Hf1 N2 W3 (space group P4mm, #99), neutral N vacancy (next to 4 Hf and 2 W), 24-atom cell, from the pure elements by DFT-PBEsol → formation energy 3.4 eV
Ag1 Al9 Cu1 Pt1 (space group P4mm, #99), neutral Al-on-Pt antisite defect, 48-atom cell, from the pure elements by DFT-HSE06 (remark: doubtful: it includes the strain energy of another functional's geometry) → formation energy 2.0 eV